Crystal; System; Method; Remark; E_ads per adsorbate at 4.3 nm⁻² (average, negative = bound) [eV]
NO adlayer on the Al-terminated Al3Ta(110) surface; slab cell with a surface area of 1.4 nm²; r2SCAN+rVV10//rev-vdW-DF2; "not checked against measurements; the surface itself rearranges; at best metastable in rev-vdW-DF2; lies above a mixture of thinner and denser layers in rev-vdW-DF2"; -2.36